Q: What does HSE06 hybrid DFT give for orthorhombic MoPt₂ (space group Immm) (-3% [010] uniaxial strain, lateral dimensions fixed)?
A: The theoretical band-gap energy is 0.0 eV.